Q: What does r²SCAN+U give for orthorhombic BaNiSiO4 (Pna21, no. 33)?
A: The largest altermagnetic splitting is 0.09 eV, the mean altermagnetic splitting is 0.014 eV and the lead of the best altermagnetic order over the best other is 0.5 meV per magnetic atom.

Q: What does r²SCAN+U give for orthorhombic Dy2NiO4 (Cmce, no. 64)?
A: The largest altermagnetic splitting is 0.03 eV, the mean altermagnetic splitting is 0.004 eV and the lead of the best altermagnetic order over the best other is -0.2 meV per magnetic atom.

Q: What does r2SCAN meta-GGA give for CuCl2 (Pbca)?
A: The largest altermagnetic splitting is 0.05 eV, the mean altermagnetic splitting is 0.007 eV and the lead of the best altermagnetic order over the best other is 0.3 meV per magnetic atom.

Q: What does r²SCAN+U give for Ca2CrVO6 (P21/c)?
A: The largest altermagnetic splitting is 0.08 eV, the mean altermagnetic splitting is 0.015 eV and the lead of the best altermagnetic order over the best other is 2.5 meV per magnetic atom.